DFT results

- α-cristobalite SiO2(101) with 4.9 single silanols per nm², reaction OH* + aniline → NHPh* + H2O (surface group's replacement), 1.63 nm² cell: RPBE//r²SCAN+rVV10 (remark: not checked against measurements) Ea (relative to the adsorbed state) 1.95 eV, transition state energy with respect to the isolated reactants 1.81 eV, Eb,rev referenced to the adsorbed products 1.20 eV, overall kinetic barrier for reaction and desorption (largest cumulative climb between any state and a later one) 2.06 eV
- Si(110), with one H on each top Si atom, reaction Si-H* + SiMe3(NMe2) → Si-SiMe3* + HNMe2 (ligand exchange on a hydrogen-ended surface), 1.25 nm² cell: RPBE//r²SCAN+rVV10 (remark: not checked against measurements) Ea (relative to the adsorbed state) 2.04 eV, transition state energy with respect to the isolated reactants 2.28 eV, Eb,rev referenced to the adsorbed products 1.39 eV, overall kinetic barrier for reaction and desorption (largest cumulative climb between any state and a later one) 2.28 eV
- β-Si3N4(0001) with 6.0 OH and 6.0 NH per nm², reaction O-H* + Ru(EtCp)(NC4H4) → O-Ru(EtCp)* + pyrrole (Ru(EtCp)(NC4H4) = (ethylcyclopentadienyl)(pyrrolyl)ruthenium), 1.50 nm² cell: ωB97M-V//r²SCAN+rVV10 (remark: r2SCAN+rVV10 missed its lab check on barriers; the slab has a lower form) activation energy Ea referenced to the adsorbed state 1.29 eV, TS energy relative to separated reactants 0.22 eV
- otherwise hydrogen-covered silicon (110) surface, reaction Cl* + H* → HCl(g) (recombinative desorption) at two bonded surface atoms (Si-Cl and Ge-H), 1.25 nm² supercell: HSE06-D3(BJ)//r²SCAN+rVV10 (remark: r2SCAN+rVV10 missed its lab check on barriers) activation energy Ea 2.42 eV, Eb,rev referenced to the adsorbed products 0.08 eV, overall kinetic barrier for reaction and desorption (largest cumulative climb between any state and a later one) 2.66 eV